Relaxed structures from a DFT study of Sc on Al's site at the threading screw (c-type) dislocation in AlN (P63mc)

They can include metastable forms and reference structures, such as a clean host or a free molecule. Learned potentials proposed many of the starting structures, and made any amorphous part.

The defect in the dipole's cell (Al335N336Sc, charge -1, net moment 1 μB), relaxed in r2SCAN:
672
Lattice="17.0646 -18.8737 2.4891 20.2065 18.8737 -2.4891 0 0 9.9566" pbc="T T T"
N 26.642 11.687 -1.411
N 17.379 11.669 -1.329
N 15.853 14.321 -1.321
N 20.459 11.692 -1.2
N 23.551 11.694 -1.229
N 18.907 14.406 -1.087
Al 14.232 9.888 -1.027
N 22.003 14.404 -1.038
Al 26.669 9.883 -0.869
Al 15.805 7.222 -0.826
Al 17.354 9.884 -0.765
Al 15.796 12.543 -0.82
N 20.445 17.109 -0.775
Al 25.119 7.188 -0.75
Al 20.454 9.887 -0.652
Al 23.561 9.887 -0.688
Al 25.115 12.579 -0.668
Al 17.354 4.504 -0.561
Al 18.905 7.189 -0.65
Al 22.014 7.186 -0.625
Al 18.895 12.586 -0.617
Al 22.004 12.585 -0.566
Al 20.463 4.494 -0.474
Al 23.582 4.485 -0.533
Al 17.327 15.27 -0.493
Al 20.443 15.278 -0.373
Al 18.912 1.808 -0.239
Al 22.029 1.802 -0.237
N 34.382 1.82 -0.221
N 4.91 4.505 -0.1
Al 1.795 0.884 0.107
Al 4.892 0.883 0.101
N 31.241 1.878 0.112
N 7.978 4.61 0.1
Al 14.122 -0.919 0.199
Al 26.56 -0.943 0.235
Al 35.956 0.882 0.163
N 9.333 2.071 0.177
N 32.851 4.54 0.238
Al 7.937 0.928 0.258
Al 32.795 0.901 0.318
N 9.596 7.199 0.4
Al 15.771 -3.575 0.494
Al 25.079 -3.603 0.497
Al 6.45 3.595 0.488
N 11.152 9.881 0.537
N 11.067 -4.494 0.607
N 29.773 -4.528 0.646
N 11.159 4.499 0.589
Al 29.653 -1.521 0.69
Al 11.065 1.501 0.674
N 29.723 4.517 0.689
Al 12.667 -3.522 0.828
Al 7.977 6.346 0.809
N 12.711 7.2 0.757
Al 26.596 -6.361 0.875
Al 28.063 -3.803 0.902
Al 31.331 3.559 0.938
Al 9.447 3.77 0.886
N 28.189 7.199 0.882
N 14.26 9.896 0.875
N 12.875 1.96 1.039
N 26.633 9.881 1.03
N 7.976 -4.482 1.064
N 31.471 -1.954 1.096
N 26.623 4.492 1.111
N 14.285 4.552 1.095
N 15.82 7.209 1.074
N 25.086 7.189 1.148
N 17.365 9.899 1.134
N 15.808 12.601 1.072
Al 11.132 -6.279 1.186
N 9.558 -1.736 1.231
N 28.191 1.758 1.201
Al 11.119 6.303 1.165
N 20.453 9.895 1.249
N 23.543 9.896 1.213
N 25.089 12.598 1.234
Al 9.572 -8.984 1.326
Al 29.737 -6.304 1.261
N 17.351 4.473 1.34
Al 29.782 6.29 1.289
N 18.906 7.182 1.251
N 21.999 7.183 1.277
Al 12.674 8.998 1.312
N 18.904 12.611 1.282
N 21.997 12.603 1.334
N 4.898 -4.474 1.356
N 20.45 4.471 1.428
N 23.549 4.472 1.37
N 17.337 15.325 1.396
Al 9.562 -3.617 1.52
N 6.425 -1.773 1.538
N 25.081 1.769 1.543
Al 28.216 3.612 1.547
Al 28.222 8.984 1.471
Al 14.221 11.695 1.466
N 20.443 15.306 1.524
Al 8.014 -6.298 1.559
Al 31.328 -3.673 1.624
N 15.775 1.749 1.576
Al 12.707 3.682 1.558
Al 14.24 6.345 1.572
Al 26.666 6.294 1.634
Al 15.788 9.009 1.618
N 3.345 -1.768 1.682
N 34.391 -1.749 1.671
N 18.887 1.768 1.663
N 21.994 1.767 1.664
Al 25.106 8.981 1.72
Al 17.334 11.697 1.749
Al 26.65 11.653 1.672
Al 15.722 14.42 1.73
Al 17.339 6.297 1.81
Al 18.894 8.99 1.799
Al 22.002 8.987 1.835
Al 23.551 11.683 1.848
Al 6.463 -3.608 1.925
Al 15.778 3.608 1.911
Al 25.12 3.599 1.943
Al 20.451 6.29 1.908
Al 23.56 6.288 1.854
Al 20.441 11.69 1.876
N 17.304 -0.929 1.987
N 20.421 -0.925 1.97
N 23.511 -0.936 1.99
N 1.792 0.926 2.008
N 4.896 0.931 2.007
Al 18.864 14.395 1.988
Al 21.991 14.381 2.039
Al 3.35 -3.6 2.087
N 14.098 -0.974 2.119
N 26.517 -0.948 2.094
Al 29.422 0.805 2.098
N 7.943 0.942 2.123
N 35.945 0.933 2.058
Al 18.892 3.6 2.068
Al 22.006 3.596 2.078
Al 7.875 -0.884 2.234
Al 10.664 -0.712 2.21
Al 14.143 0.948 2.186
Al 26.57 0.883 2.21
N 32.761 0.959 2.229
N 18.865 -14.375 2.345
N 18.871 -3.61 2.255
N 21.981 -3.617 2.265
Al 32.74 -0.971 2.321
Al 4.885 -0.911 2.349
Al 17.324 0.912 2.331
Al 23.546 0.905 2.333
Al 20.422 17.073 2.295
N 15.747 -14.367 2.445
N 20.427 -6.297 2.435
N 15.754 -3.614 2.39
N 25.086 -3.632 2.403
Al 1.787 -0.909 2.394
N 29.471 -0.93 2.372
Al 35.937 -0.91 2.406
Al 20.441 0.909 2.357
N 10.974 1.004 2.437
N 6.47 3.621 2.394
N 17.316 -11.683 2.525
N 20.424 -11.681 2.491
N 18.873 -8.988 2.523
N 17.32 -6.295 2.493
N 23.539 -6.311 2.525
N 23.52 -11.652 2.607
N 15.769 -8.993 2.64
N 21.978 -8.983 2.552
N 14.208 -11.66 2.707
N 25.095 -9.005 2.73
N 14.21 -6.332 2.696
N 12.638 -3.675 2.733
Al 15.745 -1.764 2.727
Al 18.872 -1.78 2.658
Al 21.974 -1.785 2.667
Al 3.344 1.781 2.688
N 9.552 3.697 2.746
N 8.023 6.325 2.709
N 26.638 -6.341 2.775
N 28.156 -3.712 2.752
Al 25.038 -1.793 2.775
Al 6.429 1.785 2.784
Al 34.38 1.759 2.825
N 31.299 3.697 2.837
Al 17.313 -15.295 2.894
Al 20.416 -15.297 2.867
N 12.645 -8.981 2.896
Al 20.428 -4.479 2.906
Al 18.873 -12.598 3.043
N 11.082 -11.664 3.009
Al 17.33 -4.475 2.966
Al 23.527 -4.49 2.983
Al 28.041 -1.851 2.965
Al 4.902 4.484 2.976
Al 14.211 -15.294 3.071
Al 21.967 -12.589 3.086
Al 20.425 -9.889 3.111
Al 18.881 -7.183 3.071
Al 21.973 -7.18 3.093
N 11.084 -6.295 3.087
Al 9.491 1.852 3.053
N 11.16 6.277 3.066
Al 15.773 -12.593 3.15
Al 17.333 -9.896 3.152
Al 23.511 -9.875 3.222
N 9.534 -8.981 3.225
Al 15.792 -7.199 3.199
N 29.767 -6.295 3.16
Al 14.244 -4.532 3.179
Al 7.974 4.522 3.231
N 29.739 6.309 3.19
N 12.712 8.972 3.213
Al 14.233 -9.881 3.337
Al 25.066 -7.205 3.269
Al 26.598 -4.53 3.26
Al 12.726 -1.952 3.317
Al 32.897 4.543 3.285
Al 12.678 -12.569 3.399
N 9.421 -3.721 3.389
Al 31.391 1.965 3.421
N 28.096 3.7 3.432
N 28.192 8.994 3.371
N 14.267 11.678 3.364
Al 26.632 -9.881 3.47
Al 12.68 -7.194 3.485
N 7.955 -6.325 3.459
N 31.283 -3.555 3.486
N 12.675 3.527 3.456
N 14.254 6.274 3.467
N 26.617 6.321 3.536
Al 9.566 7.193 3.471
N 15.811 8.978 3.516
Al 11.124 -9.887 3.633
Al 28.183 -7.192 3.573
N 25.084 8.992 3.62
Al 11.127 9.893 3.616
N 17.37 11.681 3.644
N 26.634 11.673 3.573
N 15.841 14.391 3.624
Al 11.1 -4.508 3.673
Al 29.714 -4.49 3.731
Al 11.076 4.498 3.686
N 17.353 6.269 3.709
N 18.909 8.975 3.698
N 22 8.982 3.736
N 23.548 11.698 3.749
Al 9.566 -7.204 3.845
N 6.424 -3.575 3.835
N 10.96 -1.371 3.804
N 29.664 1.316 3.79
N 15.793 3.564 3.802
Al 29.756 4.509 3.757
N 20.45 6.271 3.808
N 23.541 6.274 3.757
Al 12.666 7.194 3.846
N 20.456 11.691 3.778
N 25.083 3.568 3.853
N 18.911 14.401 3.891
N 22.008 14.405 3.94
N 3.334 -3.571 3.987
N 18.893 3.572 3.967
N 21.991 3.569 3.978
Al 28.219 7.201 3.953
Al 14.228 9.892 3.952
N 7.897 -0.867 4.08
N 14.136 0.869 4.1
N 26.579 0.851 4.069
Al 14.205 4.491 4.148
Al 26.662 9.876 4.113
Al 15.792 12.585 4.126
Al 7.963 -4.592 4.18
Al 9.283 -2.052 4.214
N 4.873 -0.877 4.248
N 32.743 -0.813 4.245
N 17.318 0.878 4.224
N 23.534 0.87 4.234
Al 27.997 2.006 4.223
Al 26.632 4.566 4.223
Al 15.781 7.194 4.15
Al 25.099 7.208 4.231
Al 17.342 9.886 4.207
N 20.471 17.109 4.197
N 1.783 -0.878 4.292
N 35.937 -0.869 4.296
N 20.437 0.879 4.256
Al 12.477 1.772 4.26
Al 18.892 7.187 4.326
Al 20.448 9.887 4.326
Al 23.554 9.893 4.291
Al 25.115 12.582 4.31
Al 4.894 -4.502 4.434
Sc 30.652 -1.447 4.426
Al 17.323 4.494 4.415
Al 23.555 4.493 4.448
Al 22.002 7.19 4.355
Al 18.894 12.584 4.36
Al 22.003 12.586 4.412
Al 20.445 4.494 4.504
Al 17.345 15.279 4.471
N 15.811 -1.821 4.622
N 18.9 -1.809 4.557
N 22.014 -1.813 4.568
N 3.371 1.808 4.589
Al 15.719 1.805 4.597
Al 20.452 15.278 4.599
Al 6.424 -1.808 4.675
N 25.153 -1.82 4.678
Al 34.309 -1.772 4.69
N 6.51 1.807 4.685
Al 18.876 1.806 4.732
Al 21.997 1.802 4.745
Al 25.102 1.791 4.665
N 34.429 1.836 4.725
N 17.31 -15.261 4.794
N 20.423 -15.263 4.768
N 20.444 -4.499 4.807
N 28.339 -1.893 4.839
Al 3.335 -1.807 4.766
N 18.875 -12.578 4.943
N 17.335 -4.504 4.865
N 23.566 -4.508 4.886
N 9.691 1.854 4.91
N 4.934 4.495 4.878
N 14.194 -15.257 4.967
N 21.984 -12.573 4.987
N 20.434 -9.885 5.012
N 18.885 -7.194 4.972
N 21.995 -7.19 4.994
Al 20.456 -0.884 5.048
N 15.761 -12.572 5.05
N 17.329 -9.894 5.052
N 23.541 -9.879 5.121
N 15.79 -7.221 5.098
N 14.269 -4.608 5.075
N 12.916 -2.069 5.149
Al 17.357 -0.88 5.059
Al 23.575 -0.886 5.078
Al 1.807 0.884 5.084
Al 4.926 0.88 5.09
Al 35.975 0.886 5.133
N 8.054 4.511 5.122
Al 17.3 -17.093 5.201
N 14.212 -9.869 5.235
N 25.108 -7.209 5.166
N 26.688 -4.527 5.154
Al 14.312 -0.924 5.225
Al 26.783 -0.938 5.166
Al 8.121 0.922 5.187
N 32.9 4.619 5.182
N 12.656 -12.527 5.29
Al 18.896 -3.576 5.334
Al 22.001 -3.581 5.342
Al 32.921 0.917 5.337
N 31.52 2.076 5.266
Al 18.868 -14.396 5.423
N 26.669 -9.891 5.369
N 12.65 -7.197 5.387
N 9.609 7.188 5.369
Al 15.766 -14.396 5.524
N 11.093 -9.878 5.533
N 28.239 -7.203 5.472
Al 20.438 -6.277 5.514
Al 15.797 -3.592 5.456
Al 25.108 -3.587 5.492
Al 6.473 3.578 5.482
N 11.156 9.873 5.515
Al 17.331 -11.696 5.603
Al 20.424 -11.689 5.569
Al 18.884 -8.985 5.601
Al 21.977 -8.977 5.633
Al 17.344 -6.283 5.568
Al 23.54 -6.282 5.608
N 11.09 -4.495 5.572
N 29.827 -4.483 5.644
N 11.179 4.497 5.58
Al 23.512 -11.672 5.694
Al 15.798 -8.998 5.72
N 9.538 -7.193 5.745
Al 11.186 -1.495 5.652
N 29.728 4.525 5.659
N 12.707 7.186 5.743
Al 14.237 -11.668 5.782
Al 25.082 -8.99 5.809
Al 14.27 -6.343 5.789
Al 26.643 -6.297 5.847
Al 28.213 -3.537 5.833
Al 29.825 1.351 5.764
Al 9.578 3.527 5.806
Al 8.017 6.291 5.78
Al 12.802 -3.765 5.862
N 28.186 7.216 5.854
N 14.263 9.877 5.851
Al 12.68 -8.989 5.973
N 9.375 -1.955 6.025
N 28.032 1.929 6.043
Al 31.42 3.759 5.972
N 14.273 4.485 6.031
N 15.815 7.186 6.046
N 26.643 9.904 6.012
N 15.85 12.537 6.028
Al 11.125 -11.675 6.093
N 7.965 -4.547 6.084
N 26.621 4.54 6.126
N 25.084 7.207 6.131
N 17.373 9.872 6.107
Al 11.13 -6.296 6.151
Al 29.745 -6.266 6.243
N 12.691 1.741 6.197
Al 11.116 6.283 6.156
N 18.909 7.174 6.227
N 20.458 9.89 6.227
N 23.546 9.903 6.192
N 25.102 12.609 6.21
Al 9.574 -8.989 6.302
N 4.898 -4.468 6.334
N 17.352 4.475 6.318
N 23.553 4.468 6.349
Al 29.777 6.31 6.258
N 22.002 7.181 6.256
Al 12.677 8.986 6.291
N 18.919 12.596 6.263
N 22.007 12.603 6.312
N 20.455 4.469 6.406
Al 14.24 11.672 6.434
N 17.381 15.302 6.382
Al 9.542 -3.675 6.544
N 31.446 -1.712 6.515
N 15.824 1.776 6.501
Al 12.686 3.622 6.488
Al 14.234 6.301 6.526
Al 28.227 8.999 6.45
N 20.469 15.303 6.499
Al 8.009 -6.338 6.561
Al 31.35 -3.578 6.594
N 34.474 -1.759 6.592
N 6.476 -1.745 6.571
N 25.124 1.737 6.565
N 18.905 1.769 6.634
N 22.013 1.763 6.647
Al 28.207 3.654 6.587
Al 26.664 6.328 6.631
Al 15.79 8.989 6.591
Al 26.674 11.687 6.65
N 3.365 -1.765 6.667
Al 25.112 8.999 6.701
Al 17.36 11.655 6.727
Al 15.844 14.281 6.743
Al 17.342 6.295 6.787
Al 23.565 6.288 6.833
Al 18.903 8.978 6.777
Al 22.008 8.986 6.813
Al 23.564 11.69 6.826
Al 6.471 -3.603 6.904
N 20.457 -0.926 6.949
Al 15.785 3.611 6.889
Al 25.13 3.591 6.921
Al 20.455 6.287 6.886
Al 20.456 11.683 6.855
N 17.352 -0.928 6.965
N 23.579 -0.938 6.972
N 1.816 0.927 6.985
N 4.939 0.932 6.985
N 35.978 0.937 7.039
Al 18.899 3.6 7.043
Al 18.905 14.376 6.968
Al 22.013 14.38 7.017
N 17.319 -17.06 7.101
Al 3.357 -3.597 7.069
N 26.795 -1.006 7.083
N 14.308 -0.937 7.09
N 8.147 0.977 7.108
Al 22.014 3.593 7.058
N 18.89 -3.611 7.234
N 22.002 -3.618 7.241
Al 8.107 -0.944 7.176
Al 11.575 0.728 7.177
Al 14.369 0.889 7.199
Al 26.748 0.913 7.173
N 32.906 0.959 7.214
N 18.877 -14.376 7.324
Al 4.926 -0.909 7.33
Al 33.01 -0.884 7.314
Al 30.274 -0.556 7.302
Al 17.363 0.913 7.305
Al 20.461 0.909 7.335
Al 23.578 0.902 7.32
Al 20.47 17.067 7.281
N 15.763 -14.36 7.424
N 20.438 -6.299 7.414
N 15.778 -3.617 7.362
N 25.119 -3.634 7.386
N 11.282 -0.989 7.407
Al 1.812 -0.908 7.371
Al 35.991 -0.907 7.378
N 6.49 3.616 7.378
N 17.325 -11.68 7.503
N 20.435 -11.685 7.47
N 18.88 -8.99 7.501
N 21.988 -8.991 7.532
N 17.33 -6.298 7.469
N 23.55 -6.309 7.507
N 23.544 -11.682 7.59
N 15.778 -8.984 7.62
Al 18.903 -1.78 7.64
Al 22.012 -1.785 7.641
N 14.225 -11.636 7.681
N 25.103 -9.011 7.705
N 14.226 -6.318 7.69
N 26.659 -6.349 7.735
N 12.697 -3.689 7.721
N 28.237 -3.693 7.738
Al 15.819 -1.781 7.748
Al 25.144 -1.781 7.709
N 29.818 1.154 7.715
Al 3.369 1.781 7.663
Al 6.499 1.767 7.719
N 9.607 3.679 7.712
N 8.034 6.332 7.672
Al 20.43 -15.298 7.845
Al 34.438 1.792 7.837
N 31.345 3.738 7.839
Al 17.323 -15.294 7.872
N 12.649 -8.971 7.873
Al 17.345 -4.481 7.941
Al 20.443 -4.479 7.884
Al 14.223 -15.276 8.035
Al 18.88 -12.598 8.022
N 11.09 -11.651 7.995
Al 18.889 -7.185 8.05
Al 23.546 -4.484 7.966
Al 12.757 -1.844 8.024
Al 4.913 4.476 7.957
Al 15.781 -12.585 8.126
Al 21.978 -12.598 8.067
Al 17.338 -9.893 8.132
Al 20.431 -9.892 8.09
Al 21.983 -7.184 8.071
N 11.089 -6.269 8.053
N 29.782 -6.317 8.143
N 11.163 6.296 8.057
Al 23.525 -9.892 8.198
N 9.538 -8.962 8.203
Al 15.803 -7.193 8.186
Al 25.079 -7.208 8.238
Al 14.273 -4.516 8.206
Al 26.634 -4.54 8.194
Al 31.384 1.912 8.205
Al 8.001 4.534 8.16
N 29.741 6.305 8.158
N 12.714 8.979 8.19
Al 14.241 -9.865 8.316
Al 28.184 -1.96 8.304
Al 9.517 1.956 8.3
Al 32.926 4.546 8.305
N 14.27 11.668 8.336
Al 12.706 -12.524 8.383
Al 26.635 -9.894 8.445
N 9.574 -3.519 8.442
N 12.826 3.724 8.358
N 14.294 6.327 8.427
N 28.195 8.99 8.35
Al 12.684 -7.183 8.458
N 7.996 -6.267 8.456
N 31.443 -3.751 8.464
N 28.215 3.558 8.483
N 26.648 6.283 8.527
Al 9.566 7.193 8.454
N 15.824 8.992 8.492
Al 11.126 -9.872 8.614
Al 28.189 -7.202 8.552
Al 11.146 4.51 8.645
N 25.095 8.983 8.599
Al 11.122 9.879 8.594
Al 11.173 -4.49 8.669
Al 29.776 -4.526 8.711
N 17.367 6.277 8.69
N 23.553 6.268 8.733
N 18.917 8.973 8.679
N 22.005 8.98 8.714
Al 9.583 -7.183 8.835
N 6.457 -3.56 8.795
N 29.892 -1.335 8.836
N 11.285 1.378 8.777
N 15.824 3.577 8.799
N 25.109 3.557 8.814
Al 29.807 4.516 8.753
N 20.461 6.27 8.786
Al 12.682 7.205 8.813
N 18.914 3.572 8.943
Al 28.23 7.195 8.94
N 3.357 -3.57 8.967
N 14.347 0.872 9.046
N 22.01 3.569 8.957
Al 8.045 -4.485 9.138
N 8.114 -0.864 9.092
N 26.751 0.842 9.08
Al 14.285 4.595 9.147
Al 31.576 -2.036 9.219
N 4.933 -0.875 9.223
N 32.988 -0.85 9.166
N 17.373 0.879 9.205
N 20.463 0.879 9.235
N 23.578 0.871 9.214
Al 28.464 1.744 9.172
Al 12.963 2.057 9.183
Al 26.694 4.486 9.181
Al 9.772 -1.768 9.254
N 1.818 -0.878 9.27
N 36.001 -0.875 9.279
Al 4.927 -4.491 9.409
N 18.868 -1.808 9.54
N 21.977 -1.817 9.538
Al 6.531 -1.801 9.591
N 15.732 -1.805 9.649
N 25.054 -1.84 9.599
N 3.348 1.811 9.562
N 6.436 1.824 9.615
Al 15.822 1.811 9.636
Al 25.191 1.789 9.595
N 20.435 -15.263 9.744
Al 3.377 -1.805 9.737
Al 34.444 -1.805 9.731
N 17.322 -15.257 9.773
N 17.308 -4.495 9.844
N 20.427 -4.499 9.785
N 14.212 -15.241 9.939
N 18.877 -12.576 9.922
N 23.535 -4.517 9.865
N 12.55 -1.851 9.881
N 15.766 -12.563 10.027
N 21.986 -12.58 9.966
N 17.322 -9.883 10.031
N 20.429 -9.886 9.99
N 18.873 -7.19 9.951
N 21.981 -7.195 9.971
Al 17.317 -0.878 10.049
Al 20.432 -0.884 10.025
Al 23.525 -0.89 10.041
N 23.532 -9.89 10.095
N 15.765 -7.19 10.082
N 25.078 -7.244 10.137
N 26.589 -4.645 10.086
N 14.189 -4.509 10.097
N 27.927 -2.123 10.13
Al 17.324 -17.089 10.181
N 14.21 -9.861 10.215
N 12.669 -12.525 10.281
N 26.663 -9.897 10.348
Al 18.877 -3.575 10.311
Al 21.981 -3.582 10.32
Al 18.877 -14.394 10.401
N 12.636 -7.186 10.356
Al 15.779 -14.385 10.499
Al 20.426 -11.69 10.547
N 11.092 -9.873 10.512
N 28.218 -7.221 10.456
Al 20.428 -6.276 10.491
Al 17.332 -11.688 10.582
Al 18.88 -8.982 10.579
Al 21.972 -8.981 10.608
Al 17.332 -6.274 10.55
Al 23.526 -6.291 10.58
Al 23.515 -11.679 10.664
Al 15.789 -8.979 10.7
N 9.541 -7.185 10.732
Al 14.245 -11.659 10.767
Al 25.068 -9.01 10.785
Al 14.229 -6.288 10.761
Al 12.678 -8.977 10.951
Al 11.127 -11.672 11.067
N 17.302 -17.061 12.082
